Computed values

At the r²SCAN with spin–orbit coupling level, SrYCuSe2S in Cmcm shows a σ_aa/τ at zero doping and T = 600 K of 1.6e-05 ×10¹⁸ per Ω m s, an intrinsic σ/τ along b at 600 K of 8.1e-06 ×10¹⁸ per Ω m s and a σ_cc/τ at zero doping and T = 600 K of 6.2e-06 ×10¹⁸ per Ω m s.
According to r²SCAN with spin–orbit coupling, PbO (lead monoxide) in Pnma has an intrinsic conductivity normalised by the relaxation time τ at 900 K of 5.3e-05 ×10¹⁸ per Ω m s.
At the HSE06 with spin–orbit coupling level, Ag2O3 (disilver trioxide) in Fdd2 shows a σ_aa/τ at zero doping and T = 900 K of 0.00042 ×10¹⁸ per Ω m s, an intrinsic σ/τ along b at 900 K of 0.00023 ×10¹⁸ per Ω m s and a σ_cc/τ at zero doping and T = 900 K of 0.00038 ×10¹⁸ per Ω m s.
At the r²SCAN with spin–orbit coupling level, Ca2MgSb2 in Cmc2_1 (remark: The undoped crystal's own electrons and holes change the coefficient by 10 μV/K or more up to 10¹⁸ per cm³ at 900 K, and the second set's often at heavier doping and lower temperature too. Those values hang on the gap, and on giving electrons and holes the same relaxation time. r2SCAN usually makes a gap too narrow. HSE06 gives these bands a gap of 0.85 eV) shows an intrinsic conductivity normalised by the relaxation time τ at 300 K of 1.6e-06 ×10¹⁸ per Ω m s.
According to HSE06 with spin–orbit coupling, ordered CuIn0.5Ga0.5Se2 in I-42m has an intrinsic conductivity normalised by the relaxation time τ at 600 K of 0.0017 ×10¹⁸ per Ω m s and an intrinsic conductivity normalised by the relaxation time τ at 900 K of 0.042 ×10¹⁸ per Ω m s.
According to HSE06 with spin–orbit coupling, Zr3Pt4Sb4 in I-42m has a σ_aa/τ at zero doping and T = 600 K of 1.6e-05 ×10¹⁸ per Ω m s.
At the r²SCAN with spin–orbit coupling level, Ba2ZnSbP in P2_1/m (remark: The undoped crystal's own electrons and holes change the coefficient by 10 μV/K or more up to 10¹⁸ per cm³ at 600 K and up to 10¹⁹ at 900 K, and the second set's often at heavier doping and lower temperature too. Those values hang on the gap, and on giving electrons and holes the same relaxation time. r2SCAN usually makes a gap too narrow. HSE06 gives these bands a gap of 0.92 eV) shows an intrinsic conductivity normalised by the relaxation time τ at 300 K of 1.5e-05 ×10¹⁸ per Ω m s.
According to HSE06 with spin–orbit coupling, Sb4Se3 in R-3m has a σ_cc/τ at zero doping and T = 300 K of 5.7 ×10¹⁸ per Ω m s, a σ_cc/τ at zero doping and T = 600 K of 5.2 ×10¹⁸ per Ω m s and a σ_cc/τ at zero doping and T = 900 K of 6.0 ×10¹⁸ per Ω m s.
According to r²SCAN with spin–orbit coupling, La5B4N9 in Pbcm has an intrinsic σ/τ along b at 900 K of 0.00052 ×10¹⁸ per Ω m s.
According to HSE06 with spin–orbit coupling, Ba3SiO in Imma has a σ_aa/τ at zero doping and T = 300 K of 0.00090 ×10¹⁸ per Ω m s, a σ_aa/τ at zero doping and T = 600 K of 0.091 ×10¹⁸ per Ω m s, a σ_aa/τ at zero doping and T = 900 K of 0.62 ×10¹⁸ per Ω m s, an intrinsic σ/τ along b at 300 K of 0.0011 ×10¹⁸ per Ω m s, an intrinsic σ/τ along b at 600 K of 0.094 ×10¹⁸ per Ω m s and an intrinsic σ/τ along b at 900 K of 0.59 ×10¹⁸ per Ω m s.
According to HSE06 with spin–orbit coupling, Ba5Sb2O2 in P4/mmm has an intrinsic conductivity normalised by the relaxation time τ at 300 K of 1.5e-06 ×10¹⁸ per Ω m s.
At the HSE06 with spin–orbit coupling level, In2Se3 (diindium triselenide) in P-3m1 shows a σ_aa/τ at zero doping and T = 300 K of 7.3e-05 ×10¹⁸ per Ω m s and a σ_cc/τ at zero doping and T = 300 K of 8.4e-05 ×10¹⁸ per Ω m s.
At the HSE06 with spin–orbit coupling level, BaZrN2 in P4/nmm shows an intrinsic conductivity normalised by the relaxation time τ at 900 K of 3.8e-05 ×10¹⁸ per Ω m s.
According to HSE06 with spin–orbit coupling, TaO2 (tantalum dioxide) in I4_1/a has a σ_aa/τ at zero doping and T = 600 K of 3e-05 ×10¹⁸ per Ω m s and a σ_cc/τ at zero doping and T = 600 K of 3.6e-05 ×10¹⁸ per Ω m s.
According to HSE06 with spin–orbit coupling, Bi3AsS6 in Cmc21 has a σ_aa/τ at zero doping and T = 600 K of 1.8e-05 ×10¹⁸ per Ω m s, an intrinsic σ/τ along b at 600 K of 2.8e-05 ×10¹⁸ per Ω m s and a σ_cc/τ at zero doping and T = 600 K of 3.1e-05 ×10¹⁸ per Ω m s.
At the r²SCAN with spin–orbit coupling level, Ba2Ca2As2O in I4/mmm (remark: The undoped crystal's own electrons and holes change the coefficient by 10 μV/K or more up to 10¹⁸ per cm³ at 900 K, and the second set's often at heavier doping and lower temperature too. Those values hang on the gap, and on giving electrons and holes the same relaxation time. r2SCAN usually makes a gap too narrow. HSE06 gives these bands a gap of 0.97 eV) shows an intrinsic conductivity normalised by the relaxation time τ at 300 K of 1.6e-06 ×10¹⁸ per Ω m s.
At the HSE06 with spin–orbit coupling level, CuInS2 in R3m shows an intrinsic conductivity normalised by the relaxation time τ at 300 K of 0.79 ×10¹⁸ per Ω m s, an intrinsic conductivity normalised by the relaxation time τ at 600 K of 2.3 ×10¹⁸ per Ω m s and an intrinsic conductivity normalised by the relaxation time τ at 900 K of 4.3 ×10¹⁸ per Ω m s.
According to HSE06 with spin–orbit coupling, Ti3Pt4Sb4 in I-42m has an intrinsic conductivity normalised by the relaxation time τ at 900 K of 0.0027 ×10¹⁸ per Ω m s.
At the r²SCAN with spin–orbit coupling level, shcherbinaite (vanadium(V) oxide) shows a σ_aa/τ at zero doping and T = 900 K of 3.7e-05 ×10¹⁸ per Ω m s and a σ_cc/τ at zero doping and T = 900 K of 5.1e-05 ×10¹⁸ per Ω m s.
At the r²SCAN with spin–orbit coupling level, YCuO3 in Pbcm (remark: The undoped crystal's own electrons and holes change the coefficient by 10 μV/K or more up to 10¹⁸ per cm³ at 900 K, and the second set's often at heavier doping and lower temperature too. Those values hang on the gap, and on giving electrons and holes the same relaxation time. r2SCAN usually makes a gap too narrow) shows a σ_aa/τ at zero doping and T = 600 K of 1.9e-05 ×10¹⁸ per Ω m s, an intrinsic σ/τ along b at 600 K of 2.4e-05 ×10¹⁸ per Ω m s and a σ_cc/τ at zero doping and T = 600 K of 9e-05 ×10¹⁸ per Ω m s.
At the r²SCAN with spin–orbit coupling level, SrCa3Si2 in Pmc21 (remark: The undoped crystal's own electrons and holes change the coefficient by 10 μV/K or more up to 10¹⁸ per cm³ at 600 K and up to 10¹⁹ at 900 K, and the second set's often at heavier doping and lower temperature too. Those values, of which some even have their sign reversed, hang on the gap, and on giving electrons and holes the same relaxation time. r2SCAN usually makes a gap too narrow. HSE06 gives these bands a gap of 0.81 eV) shows a σ_aa/τ at zero doping and T = 300 K of 1.3e-05 ×10¹⁸ per Ω m s and an intrinsic σ/τ along b at 300 K of 2.9e-06 ×10¹⁸ per Ω m s.
According to HSE06 with spin–orbit coupling, K5AuP2 in P6_3/mmc has a σ_cc/τ at zero doping and T = 900 K of 0.011 ×10¹⁸ per Ω m s.
According to HSE06 with spin–orbit coupling, Cu2MgSn3S8 in R-3m has an intrinsic conductivity normalised by the relaxation time τ at 900 K of 0.0030 ×10¹⁸ per Ω m s.
At the r²SCAN with spin–orbit coupling level, SrYCuTe3 in Cmcm (remark: The undoped crystal's own electrons and holes change the coefficient by 10 μV/K or more up to 10¹⁹ per cm³ at 900 K, and the second set's often at heavier doping and lower temperature too. Those values hang on the gap, and on giving electrons and holes the same relaxation time. r2SCAN usually makes a gap too narrow. HSE06 gives these bands a gap of 0.97 eV) shows an intrinsic conductivity normalised by the relaxation time τ at 300 K of 3.4e-06 ×10¹⁸ per Ω m s.